Simulation summary

RPBE on rescaled rev-vdW-DF2 geometries gives substitutional C at a lattice site 2.2 Å below the stepped Rh(211) surface (C displaced from the lattice site after relaxation) (remark: the same calculation in rev-vdW-DF2 missed its lab check on pure metals; metastable, as a structure with a displaced host atom lies lower) a ΔEf(C_Rh) vs. CH4(g) − 2 H2(g) and solid Rh of 2.36 eV and a solute segregation energy (zero at the corresponding site 4.5 Å deep, negative where this site is more stable) of -1.20 eV. r2SCAN+rVV10//rev-vdW-DF2 predicts that splitting of chemisorbed SiHCl into adsorbed SiH and a chlorine adatom on Si-terminated CoSi2(111) (remark: not checked against measurements) has a reaction energy with each species adsorbed separately of -0.20 eV. RPBE//rev-vdW-DF2 predicts that the reaction CoCp2* → Co(cyclo[CCHCHCHCH])(Cp)* + H* on Co/Si-terminated CoSi(100) has an activation energy from the adsorbed reactant of 0.39 eV and an apparent activation barrier, referenced to the gas-phase reactant of 0.10 eV. scalar-relativistic MP2 predicts that an isolated neutral Ti–Cr atom pair (lowest state found, classical two-body scattering using the repulsive portion of V(R), COM collision energy) (remark: not checked against measurements; less sure, as one determinant describes the pair poorly; far from CCSD(T), as second order isn't enough) has a transport cross section at 100 eV of 2.80 Å², a transport cross section at 300 eV of 1.78 Å², a transport cross section at 1000 eV of 0.981 Å² and a transport cross section at 3000 eV of 0.478 Å². r2SCAN + spin-orbit coupling predicts that MoSi2-type Au2Al in I4/mmm (r2SCAN structure) (remark: the lattice has imaginary phonons at 295 K in one or more functionals) has a ρ₀λ product along a (constant mean free path approximation) of 10.1 ×10⁻¹⁶ Ω m², a c-axis ρ₀λ figure of merit in the constant-mean-free-path approximation of 14.6 ×10⁻¹⁶ Ω m² and a resistivity times electron mean free path (same λ for all states, from the directional mean of the conductivity) of 11.3 ×10⁻¹⁶ Ω m². r2SCAN + Boltzmann transport with a constant mean free path gives monoclinic cobalt diantimonide (r²SCAN meta-GGA geometry, axes labelled c, a, b from longest to shortest) (remark: this method missed its lab check; a component's sign depends on the scattering that is assumed) an ordinary ⟨RH⟩ (295 K, B → 0, orientation average) of 49.5 ×10⁻¹⁰ m³/C. CCSD(T)//ωB97X-D3(BJ) gives the YClI + Cl⁺ + 2e⁻ channel in the electron ionization of gas-phase YCl2I (remark: not checked against measurements) a thermodynamic energy threshold E_thr at 0 K of 18.23 eV. RPBE//rev-vdW-DF2 gives the surface reaction CH2CH(O)CHC(ads) + O(ads) → CHCH(O)CHC(ads) + OH(ads) on Ir(111) (remark: not checked against measurements) a reaction energy with each species adsorbed separately of 0.65 eV. PBE0-D3(BJ)/SMD//B3LYP-D4 predicts that the hydrolysis of the B–F bond in [B(OH)3–F]⁻ by H2O in aqueous solution (3 further explicit waters, in pure water, dissociative path) (remark: this method missed its lab check) has a free energy of the pre-reaction complex with respect to the isolated reactants at 25 °C of 4.9 kJ mol⁻¹, a Gibbs energy of the first transition state relative to the separated reactants (B-F breaks, 25 °C) of 34.8 kJ/mol, a ΔG(separated reactants → intermediate) for bond cleavage without replacement at 25 °C of -3.4 kJ mol⁻¹, a Gibbs energy at 25 °C of the second transition state, where the boron–oxygen bond forms, referenced to infinitely separated reactants of 37.4 kJ mol⁻¹ and a product-complex free energy at 25 °C, referenced to the free reactants of 29.9 kJ mol⁻¹. r2SCAN predicts that the N_O defect in a-In-Ga-Zn-O with a cation ratio of In:Ga:Zn = 4:1:1 (on the site of a host O formerly bound to In (2.14 Å), In (2.18 Å), In (2.24 Å) and In (2.40 Å)) (remark: a learned potential made the glass; not checked against measurements, and a related check on crystals missed; one site in one model) has a V_O filling energy per ½N2 (charge 0 vacant, -1 occupied, εF at the CBM, negative if energy is released) of 0.84 eV and a V_O filling energy per ½N2 (charge +2 vacant, -1 occupied, εF at the CBM, negative if energy is released) of 0.85 eV. ωB97M-V/SMD//B3LYP-D4 predicts that Ge–H oxidation in GeH(SiH3)2–H (SiGe cluster model) by H2O2(aq) (microsolvated by 3 additional waters, 1 mol/L etchant, concerted oxidation) (remark: this method missed its lab check; probably too high, as this functional overestimates saddles with a long O-O bond) has an electronic energy of the transition state relative to the separated reactants (Ge-O forms, H-O forms, Ge-H breaks, O-O breaks and 4 H transfers) of 123.8 kJ/mol. rev-vdW-DF2 gives an adlayer of SiF on Mo(321) (1.11 nm² cell) an average formation energy ΔE_form per adsorbed species at 11.7 adsorbates/nm², with gaseous HF, SiH4 and H2 as references of -2.42 eV. r2SCAN ΔSCF predicts that a Ge-on-Al substitution complexed with a N vacancy in aluminum nitride (charge +2, atom: Al with 3 N at 1.83 to 1.85 Å, 2.1 Å from the defect) (remark: such values missed their lab check, which had only other elements) has an Al 2p core-level shift relative to the perfect crystal of 1.39 eV, an initial-state component of the aluminum 2p XPS chemical shift, referenced to the defect-free host of 1.66 eV and a final-state term of the Al 2p CLS (referenced to the defect-free bulk) of -0.27 eV. HSE06-D3(BJ)//r2SCAN+rVV10 predicts that the reaction Sc* + 3 F* + SiCl4(g) → Sc vacancy + ScF2Cl(g) + SiFCl3(g) at a top Sc atom (originally bonded to 5 F) on fivefold site of ScF3(100) (1.62 nm² slab cell) (remark: r2SCAN+rVV10 missed its lab check on which materials etch; the vacancy's form may be peculiar to r2SCAN+rVV10) has an energy of the overall reaction per atom removed of 5.45 eV. transition-state theory on r2SCAN-D4//PBE0-D3(BJ) predicts that the gas-phase reaction BMe2(OiPr) → BHMe2 + Me2CO (remark: not checked against measurements) has a log10 k∞ (s⁻¹) at 200 °C of -8.6, a log10 k∞ (s⁻¹) at 300 °C of -4.7 and a log10 k∞ (s⁻¹) at 400 °C of -2.0. optB88-vdW//rev-vdW-DF2 predicts that the reaction HCO* → CO* + H* on Si-terminated tetragonal MoSi2(112) (remark: not checked against measurements) has a reaction energy with each species adsorbed separately of 0.13 eV.